First-principles data

Within a mean-field microkinetic model on RPBE//rev-vdW-DF2 (worse than guessing on published processes), Mo growth on Mo(110) by thermal ALD, half-cycle A: MoBr4, half-cycle B: CH3OH (doses: 10 Pa for 2 s then 100 Pa for 10 s, with 5 s purges) (remark: this model missed its lab check; no growth of Mo; that may be false, as this functional puts deposition too far uphill) is found to have a net Mo growth per cycle (100 °C) of 0.00 atoms/nm², a net Mo growth per cycle (200 °C) of 0.00 atoms/nm² and a net Mo growth per cycle (300 °C) of 0.00 atoms/nm².
Within a mean-field microkinetic model on RPBE//rev-vdW-DF2 (worse than guessing on published processes), thermal ALD of MoSi2 on Si-terminated hexagonal MoSi2(10-11) from MoF5, then SiH4, then H2 (doses: 10 Pa for 2 s then 100 Pa for 10 s then 100 Pa for 10 s, with 5 s purges) (remark: this model missed its lab check; some by-products' volatility is assumed; saturation is unsure, as dense layers rebuild the surface; no growth of MoSi2; that may be false, as this functional puts deposition too far uphill; not yet steady) is found to have a net Mo growth per cycle (100 °C) of 0.00 atoms/nm² and a net Si growth per cycle (100 °C) of 0.00 atoms/nm².